Calculated properties

Formula	Symmetry	System	Theory	Remark	Result
Nb4AsP3	C2	neutral arsenic antisite on the niobium site (AsNb) (site 2 of 3), 32-atom simulation cell	AM05	-	DOS within ~0.4 eV of E_F 0.374 states/eV per atom
face-centered cubic Au	-	neutral monovacancy (VAu), 27-atom simulation cell	AM05	doubtful: the k-mesh, or the interpolation on it, may be too coarse	DOS within ~0.4 eV of E_F 0.346 states/eV per atom
Sn2CGe	R3m	-	PBE+D3(BJ)	-	DOS within ~0.4 eV of E_F 0.197 states/eV per atom
CaAu5	F-43m	-	DFT-PBEsol	-	DOS within ~0.4 eV of E_F 0.317 states/eV per atom
BaCu2PAs	I4mm	Sb substituting for As, 1 in 5	optB88-vdW	-	DOS within ~0.4 eV of E_F 0.446 states/eV per atom
HfPtSe4	P-3m1	-	r2SCAN+D3(BJ)	doubtful: the average over energy may be far from the value at the Fermi level itself, and can even change the other way	DOS within ~0.4 eV of E_F 0.072 states/eV per atom
β-MoB2	-	neutral nitrogen interstitial (N_{i}), 24-atom simulation cell	LAK	-	DOS within ~0.4 eV of E_F 0.205 states/eV per atom
TaNb2CN2	Imm2	under +1.5% of biaxial strain in the (001) plane (on the ordered crystal's own axes)	DFT-PBEsol	-	DOS within ~0.4 eV of E_F 0.390 states/eV per atom
InAl3As4	I4/mmm	silicon incorporated on the aluminum sublattice (SiAl) (site 2 of 2), 1 in every 12 substituted	DFT-PBEsol	-	DOS within ~0.4 eV of E_F 0.388 states/eV per atom
AlB2-type ZrB2	P6/mmm	carbon incorporated on the boron sublattice (CB), 1 in every 16 substituted	DFT-PBE	-	DOS within ~0.4 eV of E_F 0.144 states/eV per atom
La2Pd2ZnSn	Pc	neutral Sn vacancy, 24-atom cell	DFT (r2SCAN)	-	DOS within ~0.4 eV of E_F 0.626 states/eV per atom
Ti3IrSi4	Pm	Bi substituting for Si (site 4 of 4), 25% Bi	DFT-PBE	-	DOS within ~0.4 eV of E_F 0.628 states/eV per atom
NiSbS	P213	Se substituting for S, 1 in 8	DFT-PBEsol	-	DOS within ~0.4 eV of E_F 0.434 states/eV per atom
Hf2Ti3N5	Immm	Se substituting for N (next to 6 Ti), 20% Se	DFT (LDA)	-	DOS within ~0.4 eV of E_F 0.512 states/eV per atom
delta-WN	-	antimony incorporated on the tungsten sublattice (SbW), 5.56% Sb substitution	DFT-PBE	-	DOS within ~0.4 eV of E_F 0.421 states/eV per atom
TiNb2Al8	C2/m	-	DFT (LDA)	-	DOS within ~0.4 eV of E_F 0.471 states/eV per atom
Ni2TlS2	I4/mmm	manganese incorporated on the nickel sublattice (MnNi), 1 in every 10 substituted	rSCAN	-	DOS within ~0.4 eV of E_F 0.814 states/eV per atom; spin polarisation near the Fermi level -17.38 %; total spin magnetic moment of the cell 0.729 μ_B; largest atomic spin magnetic moment 3.013 μ_B
WMo3N4	P-6m2	neutral molybdenum-site vacancy (VMo) (site 2 of 2), 32-atom simulation cell	DFT-PBEsol	-	DOS within ~0.4 eV of E_F 0.375 states/eV per atom
Sn3N2P2	P21/m	S substituting for P (5-fold site), 1 in 8	DFT-PBEsol	-	DOS within ~0.4 eV of E_F 0.129 states/eV per atom
NbWS2Te2	P-6m2	-	optB88-vdW	-	DOS within ~0.4 eV of E_F 0.510 states/eV per atom
MoReS2Te2	Imm2	antimony incorporated on the sulfur sublattice (SbS) (next to 2 Mo and 1 Re), 25% Sb substitution	rSCAN	-	DOS within ~0.4 eV of E_F 0.492 states/eV per atom
A15 Nb3Sn	Pm-3n	-	optB88-vdW	doubtful: the average over energy may be far from the value at the Fermi level itself, and can even change the other way	DOS within ~0.4 eV of E_F 1.222 states/eV per atom
Ta2NbC3	P-3m1	-	DFT-PBEsol	-	DOS within ~0.4 eV of E_F 0.317 states/eV per atom
LaCu2Sn2	P4/nmm	-	LAK	-	DOS within ~0.4 eV of E_F 0.331 states/eV per atom